Computed values

trigonal PbMnTeO6 [P312, no. 149]; r²SCAN; theoretical band gap: 1.95 eV
cubic NaAg3I4 [P-43m, no. 215]; r²SCAN+rVV10; theoretical band gap: 2.23 eV
Tl4SnSe3S [Cc]; r²SCAN+rVV10; theoretical band gap: 1.37 eV
Ag2CdO4 [P-1]; r²SCAN; theoretical band gap: 0.00 eV
trigonal Mn2Co2IrSb [P-3m1, no. 164]; r²SCAN; theoretical band gap: 0.00 eV
RbAuS [C2/c]; HSE06; theoretical band gap: 2.68 eV
KH3PO4Cl [P63mc]; r²SCAN+rVV10; theoretical band gap: 5.80 eV
hexagonal K2LiCuTe2 [P-6m2, no. 187]; HSE06; theoretical band gap: 1.91 eV